formula	theory	remark	heat of reaction ΔH at 298 K [kJ/mol]
bimolecular gas-phase exchange SiH₂ClCH₂CH₃ + Zn(C₂H₅)₂ → SiH₂(CH₂CH₃)₂ + Zn(C₂H₅)Cl	r²SCAN-D4//ωB97X-D3(BJ)	not checked against measurements	-67.2